Simulation summary

At the band alignment in G0W0 (on r2SCAN's bands) level, a (1 0 0)-oriented tetragonal MgGa₂Se₄ surface (I4̄) shows an ionisation energy by G0W0 of 7.93 eV and an electron affinity by G0W0 of 4.44 eV.

At the HSE06, with the vacuum from r2SCAN+rVV10 level, a (1 0 1)-oriented tetragonal PaON surface (P4/nmm) shows an ionisation energy by HSE06 of 5.80 eV and an electron affinity by HSE06 at the most stable face of 2.89 eV.

At the r2SCAN level, a crystal of ZnO with lithium doping of 10^15.5 per cm³, thermally annealed at 950 °C following 1300 °C growth at anion share 1 under hydrogen at 10^0 bar (remark: hydrogen from H2 or its compound with the anion, whichever gives it the lower chemical potential) shows a Fermi level at 300 K of 0.196 eV, a log10 of the solubility per cm³ of 21.21 and a supersaturation of -2.45 eV.

At the GGA-PBE level, Cl–Si(O)(O)–O–Si–CH3 dimers at +0.5% strain shows a strain and crowding energy of 0.85 eV per dimer.

At the DD-r2SCANH with spin-orbit coupling level, cubic Cs₂NiF₆ (Fm3̄m) shows a computed band gap of 7.89 eV.

At the r2SCAN+rVV10 level, distorted antiperovskite Ca₃AsN shows a density of 3.29 g/cm³, an energy above competing phases of -139 meV/atom and a cohesive energy of 4.23 eV/atom.

At the GGA-PBE level, a (0001)-oriented rhombohedral CsTh₄As₅ surface (R3̄m) shows a work function of 1.05 eV.

According to r²SCAN, a (0 0 1)-oriented orthorhombic Ba₂Pt₂H surface (Pmmn) has a work function of 1.97 eV.

According to DD-r2SCANH with spin-orbit coupling, rhombohedral BaTa₂O₃(AsO₄)₂ (R32) has a computed band gap of 6.25 eV.

At the r2SCAN+rVV10 level, monoclinic ThN₂H₂ (P2₁/m) shows a density of 7.79 g/cm³, an energy above competing phases of -15 meV/atom and a cohesive energy of 5.22 eV/atom. In experiments on ThN2H2 (R-3m), the density is 6.97 g/cm³ (powder, directly measured, not X-ray).

According to r²SCAN, MgF2 (Pbcn) has an energy of formation of -3.83 eV per atom. Experimentally, MgF2 (P42/mnm) has a formation enthalpy of -263.5 kcal/mol (single crystal, 298 K).

At the PBEsol level, MoS2: monolayer MoS2 with 2 O and 1 H added, and 1 Mo removed, structure 61dc05 shows an energy from the start of -3.84 eV.

At the r²SCAN level, MoCrAl2B2 (Amm2) shows a volume of 10.9 Å³ per atom.

At the PBE barriers and bonds in kinetic Monte Carlo level, Al on Al(100) at −2% strain, at 540 K and 100 ML/s shows a log10 of the islands per cm² of 12.29 and a seed left bare at 1 ML of 3.92 %.

According to GGA-PBE, orthorhombic IrCu₄Ga (Cmmm) has a density of 11.09 g/cm³, an energy above competing phases of 44 meV/atom, a cohesive energy of 4.09 eV/atom and a states at Fermi level of 0.36 per eV per atom.

At the evGW0 from r2SCAN level, cubic antiperovskite Li₃OI shows a least direct gap by evGW0 of 6.41 eV.